With the study of adsorption in HSE06 (starting from r²SCAN's structures), we obtain for the (112) surface plane of B2W3 (No. 141) an adsorption energy of H by HSE06 of -0.80 eV.
With HSE06+D3, we obtain for Br4Pd4Te3 (No. 2) a magnetic moment of 0.0 μB per atom.
With r2SCAN, we obtain for CuIrLa (No. 74) a spin polarisation of the current, negative for the minority spin of 0.00 %, a lowest plasma frequency of any direction of 3.05 eV, a highest plasma frequency of any direction of 3.46 eV, a resistivity times mean free path of 20.4 10⁻¹⁶ Ω m², a resistivity times mean free path, along the best axis of 19.2 10⁻¹⁶ Ω m² and a resistivity times mean free path, along the worst axis of 21.8 10⁻¹⁶ Ω m².
Calculations on Ca at the Ga position (Ca_Ga) in Ga5O12Sc3 (No. 230) with r²SCAN, against HSE06's band edges yield a defect's acceptor level, above the valence-band top of 1.14 eV and a defect's deepest level, from the nearer band edge of 1.14 eV.